Simulation summary

[optB88-vdW//rev-vdW-DF2] decomposition of surface-bound CH₃CH₂CH₂C to surface-bound CH₃CH₂CHC and hydrogen adatom on Ru(101̄5) (remark: not checked against measurements): ΔrE for separately adsorbed species = -0.31 eV
[r2SCAN+rVV10] amorphous SiO2 with 4.1 OH per nm², reaction O-H* + SiH(NMe2)3 → O-SiH(NMe2)2* + HNMe2 (SiH(NMe2)3 = tris(dimethylamino)silane) at a full inhibitor layer of (dimethylamino)trimethylsilane (bound by SiMe3(NMe2) + H* → SiC3H9* + C2H7N; 2.8 per nm²), 1.45 nm² cell (remark: not checked against measurements; one patch of a glass that a learned potential made; the slab has a lower form): E(separated products) − E(separated reactants) = 0.31 eV
[rev-vdW-DF2] decomposition of surface-bound CH₃C(CH₃)OH to surface-bound CH₃C(CH₂)OH and hydrogen adatom on Ni(111) (remark: not checked against measurements): ΔrE for separately adsorbed species = -0.39 eV
[r2SCAN+rVV10//rev-vdW-DF2] reaction Ni(tmeda)Cl2* + Si* → Ni(tmeda)Cl* + SiCl* on Ni-terminated δ-Ni2Si(100) (axes b < a < c), tmeda: tetramethylethylenediamine (remark: this method puts whole depositions too far uphill; the surface itself rearranges): ΔrE for separately adsorbed species = -1.18 eV
[RPBE//rev-vdW-DF2] surface decomposition of OSiO* to SiO* + O* on the Al termination of RuAl(100) (remark: not checked against measurements): ΔrE for separately adsorbed species = 0.91 eV
[r2SCAN on r2SCAN+rVV10 geometries] Al₂SiO₅ in non-crystalline form, reaction Si-O + H2O → Si-OH + H-O of one molecule with one Si-O bond, attack on Si bonded to 4 O, cleaving one typical 1.61 Å bond to O that bridges 2 Si at 144° (remark: the same calculation in r2SCAN+rVV10 missed its lab check on reaction energies; a learned potential made the glass; the search is unsure in glasses with a metal): ΔrE relative to the infinitely separated molecule and glass, negative if exoergic = 0.52 eV
[r2SCAN+rVV10//rev-vdW-DF2] decomposition of surface-bound C₂H₂ to surface-bound CHC and hydrogen adatom on Ir(111) (remark: not checked against measurements): ΔrE for separately adsorbed species = 0.46 eV
[RPBE//rev-vdW-DF2] decomposition HCHO* → CH₂* + O* over MnP-structured RhSi (011), Si termination, axes b < a < c (remark: not checked against measurements): ΔrE for separately adsorbed species = 0.35 eV
[r2SCAN+rVV10//rev-vdW-DF2] the reaction BBB* → B2* + B* on Al-terminated Al3Ta(110) (remark: not checked against measurements): ΔrE for separately adsorbed species = 0.97 eV
[r2SCAN+rVV10//rev-vdW-DF2] reaction TiCpCl* → TiCl* + (Cp)* on Si-terminated C54-TiSi2(111) (remark: this method puts whole depositions too far uphill; the surface itself rearranges): ΔrE for separately adsorbed species = 0.75 eV
[optB88-vdW//r2SCAN+rVV10] a-HfO₂ slab with 6.7 surface OH per nm², reaction O-H* + Hf(OtBu)4 → O-Hf(OtBu)3* + tBuOH (Hf(OtBu)4 = tetrakis(tert-butoxo)hafnium) at a full inhibitor layer of butylphosphonic acid (bound by BuPO3H2 + OH* → PC4H10O3* + H2O; 3.3 per nm²), less one molecule per cell,, lateral cell area: 1.19 nm² (remark: not checked against measurements; a surface atom is drawn up, over an unknown barrier; one patch of a glass that a learned potential made; the separated products may be too high): E(separated products) − E(separated reactants) = -0.08 eV
[r2SCAN+rVV10] otherwise clean germanium (001)-(2×1) surface, reaction SiH2* → Si* + H2(g) (elimination from an adsorbed fragment; the group's H leaves with one of its own H atoms) bridging neighbouring atoms of two dimers in one row (Ge and Ge), 2.56 nm² slab cell (remark: not checked against measurements): reaction energy to the separated products = 1.17 eV, energy of reaction to the adsorbed products (desorption not included) = 1.10 eV, ΔE_des of the gaseous product = 0.07 eV